| Formula | Case | Theory | Remark | Reacting Mo-O distance at the transition state [Å] | Reacting Mo-C distance at the transition state [Å] |
|---|---|---|---|---|---|
| amorphous SiO2 surface with an OH density of 4.1 nm⁻² | reaction Mo(MeCp)(CO)2(NO) → Mo(MeCp)(CO)(NO)* + CO (Mo(MeCp)(CO)2(NO) = dicarbonyl(methylcyclopentadienyl)(nitrosyl)molybdenum) at a full inhibitor layer of acetic acid (bound by AcOH + OH* → C2H3O2* + H2O; 3.4 per nm²), cell footprint 1.45 nm² | r²SCAN+rVV10 | an unconfirmed saddle; one patch of a glass that a learned potential made; the slab has a lower form | 2.71 | 3.14 |